Simulation summary

Cu2 Ni1 Sn4 (space group C2/m)
functional: DFT (PBEsol)
volume: 19.1 Å³/atom

Co8 Mo1 Nb1 Ta2 (space group P3m1), neutral B interstitial defect (B$_{i}$), periodic cell with 36 atoms
functional: r2SCAN meta-GGA
density of states within about 0.4 eV of the Fermi level: 1.068 states/eV per atom
spin polarisation near the Fermi level: -23.83 %
largest spin moment on one atom: 1.823 μB

As5 Ga4 In4 P3 (space group Pm), Bi substituting for As (BiAs) (site 3 of 5), 1 out of 10
functional: HISS+SOC
calculated widest gap near the Fermi level: 0.999 eV
calculated gap between filled and empty levels: 0.999 eV

As2 Cu1 Dy1 (space group P4/nmm)
functional: LDA+U
magnetic moment: 1.25 μB/atom

HfAuAg (space group P4/nmm), Ga substituting for Au, 1 in 8
functional: r2SCAN meta-GGA
substitution energy: 0.70 eV

(10$\bar{1}$1) Cu3 Si2 surface (space group R$\bar{3}$m), 6.9 Å slab
functional: HISS
density of states within about 0.2 eV of the Fermi level: 0.290 states/eV per atom

Sn2PbSi3C4Ge2 (space group P1)
functional: PET-OMat-S (machine-learned potential)
remark: doubtful: the cell and its end members may not have kept one structure
energy of mixing from Sn3Si3C4Ge2 and Pb3Si3C4Ge2 in the Cm structure: 36.28 meV/atom

Br6 K5 Rb1 (space group Cm)
functional: r2SCAN meta-GGA
formation energy: -2.05 eV/atom

Ba2 Cu2 Mg1 (space group P4/mbm), neutral Ba monovacancy (VBa), periodic cell with 40 atoms
functional: r²SCAN+SOC
density of states within about 0.4 eV of the Fermi level: 0.637 states/eV per atom

(001) V1 W2 surface (space group I4/mmm), 9.2 Å slab
functional: TM
density of states within about 0.2 eV of the Fermi level: 1.498 states/eV per atom

(001) Ga1 H2 K1 surface (space group Cmcm), 9.0 Å slab
functional: DFT (PBEsol)
electron affinity: 2.38 eV

C40 TiSi2 (space group P6222), (0001) surface, 10.9 Å film
functional: HSE03
calculated band gap: 0.00 eV
experimental value: bulk TiSi2 (ε): band gap = 0 eV (metallic, no gap)